Calculated properties

hexagonal gallium mononitride, Ti_i defect, charge +2, spin 1, about C3v symmetry, nucleus: Ga with 4 N at 1.94 to 1.98 Å, 3.79 Å from the atom with the most spin, mean of 3 alike / DD-PBE0 on HSE06 geometries (remark: the isotropic part lacks core polarization) / Fermi contact term for ⁶⁹Ga: 9.49 MHz / anisotropic part (A∥ − a_iso)/2 of the ⁶⁹Ga hyperfine interaction: 0.45 MHz
β-gallium sesquioxide (space group No. 12), (N_O + N_O) complex, charge -1, spin 1/2, on the O site with 3 Ga at a mean 1.87 Å and the O site with 3 Ga at a mean 1.87 Å, about C2h symmetry, nucleus: Ga with 1 N at 1.85 Å and 3 O at 1.85 to 1.88 Å, 1.85 Å from the atom with the most spin, mean of 4 alike / HSE06 (remark: this charge is never the stable one; the isotropic part lacks core polarization) / Fermi contact term for ⁶⁹Ga: -84.1 MHz / anisotropic part (A∥ − a_iso)/2 of the ⁶⁹Ga hyperfine interaction: 2.33 MHz
indium gallium zinc oxide (space group No. 10), Se_O defect, Ga and Zn ordered in rows, charge +3, spin 1/2, on the O site with 1 Ga and 3 In at a mean 2.15 Å, about C1 symmetry, nucleus: Ga with 4 O at 1.81 to 1.93 Å and 1 Se at 2.63 Å, 2.63 Å from the atom with the most spin / r²SCAN on HSE06 geometries (remark: this charge is never the stable one; the isotropic part lacks core polarization; in a test radical the isotropic part was over 25% off the all-electron value) / Fermi contact term for ⁶⁹Ga: -27.9 MHz / anisotropic part (A∥ − a_iso)/2 of the ⁶⁹Ga hyperfine interaction: 2.58 MHz